Computed values

Ba2TlVO6 [Fm-3m] | DFT-LDA (remark: doubtful: it includes the strain energy of another functional's geometry) | formation energy from the elements: -2.51 eV per atom
KAlTe2 [I-42d] | r2SCAN meta-GGA | formation energy from the elements: -0.93 eV per atom
BePb3Sn2Te6 [C2/m] | r2SCAN meta-GGA | formation energy from the elements: -0.28 eV per atom
Li5TaO5 [C2/m] | vdW-DF2 | formation energy from the elements: -2.71 eV per atom